Calculated properties

crystal; space group; system; functional; remark; result
Si2GeC3; Cm; Cm ordered phase, 36% dissimilar pairs; PET-OMat-S (machine-learned potential); -; heat of formation -0.04 eV/atom
Ba3ZrTi2O9; Amm2; -; PBEsol; -; cell volume per atom 13.2 Å³ per atom
Ir2Ni2Ge3Si; Pm; -; PET-OMat-S (machine-learned potential); without LO-TO splitting; highest optical phonon frequency at Γ 353 1/cm
C9H5N; P-1; at 0.5 GPa; r2SCAN+D3(BJ); -; "maximum distance from N to its first-shell neighbors 1.337 Å; dilatation ΔV/V -4.405 %"
ZnCd5O6; P31m; -; PBEsol; -; heat of formation -1.09 eV/atom
AgCuZnSnSe4; C2; C2 order; PBEsol; -; heat of formation -0.34 eV/atom
C10H8N2; P2_1/c; -; GW (G0W0 from r2SCAN); -; calculated minimum direct band gap 5.547 eV
AsP3; R3m; under biaxial strain of -1.5% in the (0001) plane; rev-vdW-DF2; doubtful: it relaxed to a cell whose proportions differ from the given one's by over 8%; "DOS near EF (about ±0.2 eV) 0.202 states/eV per atom; average Fermi velocity 6.115 10⁵ m/s; E_strain 3.205 meV per atom; ⟨σ∥⟩ (tension positive) -1.250 GPa"